DFT results

r2SCAN+rVV10//rev-vdW-DF2 gives *CHCCHO → *CHCCO + *H over Rh(100) (remark: not checked against measurements) a reaction energy with each species adsorbed separately of 0.03 eV.

LAK on r2SCAN geometries gives cubic SiC (3C, F-43m) doped with 7.6×10²⁰ cm⁻³ Mg (1.56% of the Si sites) (periodic dopants in the neutral charge state, lattice vectors of the r2SCAN-relaxed undoped host, spin-orbit effects omitted) (remark: not checked against measurements) an EC(doped) − EC(undoped) with the host cores aligned of 0.049 eV, a conduction-band-edge spectral weight after doping of 99 %, an atom-projected weight of Mg at the conduction band edge EC of 0.4 % and an exchange splitting of the conduction band minimum (minority minus majority spin) of -0.002 eV.

transition-state theory on PBEsol gives a single Ir atom adsorbed at an A-type, square-microfaceted step of Ti(0001) (remark: the same calculation in r2SCAN+rVV10 missed its lab check on barriers; the adatom is metastable, as it's lower once it enters or rearranges the surface; the program warned about an electronic state) a downhill hop rate across the step edge, per path, 25 °C of 79 s⁻¹, a downhill hop rate across the step edge, per path, 100 °C of 9400 s⁻¹, a downhill hop rate across the step edge, per path, 250 °C of 2.2e+06 s⁻¹ and a downhill hop rate across the step edge, per path, 400 °C of 4.4e+07 s⁻¹.

r2SCAN+rVV10 predicts that Si dangling bond back-bonded to two Si and one O near the Al2O3/Si(001) interface (0.6 Å into the Si from interface 1, the upper (001) face of Si against Al2O3, total charge 0, reaction: Si-H + NH3 → Si-NH2 + H2) (remark: one path at one site in one model; the bonds that change differ from those named; not checked against measurements) has a ΔEIS relative to a lone neutral passivated DB and NH3 gas of -0.10 eV and an E(TS) w.r.t. isolated passivated site (q = 0) + gas-phase NH3 of 0.90 eV.

DFT-r2SCAN predicts that a Ga atom (bonded to 5 O; 3.68 Å from the defect) at an O vacancy with one H 3.9 Å away (charge -1; as H on metal; the missing O was bonded to 1 Ga and 3 Zn; the metals nearest to the vacant site are Ga at 1.6 Å, Zn at 1.6 Å, Ga at 2.0 Å, Ga at 3.2 Å and Ga at 3.3 Å) in amorphous In-Ga-Zn oxide (In:Ga:Zn = 1:3:2) (remark: not checked against measurements; a learned potential made the glass; it may ionize in a larger cell; metals trap two of the electrons, and in HSE06 such forms are almost never as stable as charge +1; without the cell's charged background, about 0.2 eV higher per unit of positive charge; with the core hole its sign may differ) has an initial-state ΔBE(Ga 1s) vs. the Ga mean in the defect-free film of -0.24 eV and a ΔEB(Ga 1s, initial state) with respect to the same site in the defect-free cell of -0.16 eV.

DD-PBE0 on HSE06 geometries predicts that an Ir dopant on a Si site (Ir_Si) in β-trisilicon tetranitride (charge -2, spin 1/2, about C1 symmetry, nucleus: Si with 4 N at 1.66 to 1.78 Å, 2.78 Å from the atom with the most spin) (remark: the ground state is unsure; the isotropic part lacks core polarization) has an isotropic HFCC of ²⁹Si of 8.91 MHz and a ²⁹Si anisotropic HFCC A_aniso (A∥ = A_iso + 2A_aniso) of -1.73 MHz.

r2SCAN+rVV10//rev-vdW-DF2 predicts that the reaction Al(iPr-amd)I* → AlI* + iPr-amd* on Al/Cu-terminated θ-CuAl2(101) (iPr-amd: N,N'-diisopropylacetamidinate) (remark: the same calculation in rev-vdW-DF2 missed its lab check) has an activation energy from the adsorbed reactant of 1.38 eV.

LAK on r2SCAN geometries predicts that a Zn atom (bonded to 4 O; 3.82 Å from the defect) at interstitial H (charge -1; as a hydroxyl; nearest metals Ga at 2.4 Å, Zn at 2.5 Å, Zn at 2.5 Å, Zn at 2.7 Å and Zn at 2.7 Å) in amorphous Ga-Zn mixed oxide with a molar Ga-to-Zn ratio of 1:2 (remark: such values missed their lab check; a learned potential made the glass; metals trap two of the electrons, and in HSE06 such forms are almost never as stable as charge +1; includes a lasting rearrangement of the glass) has a ⁶⁷Zn quadrupolar coupling constant C_Q of -16.6 MHz.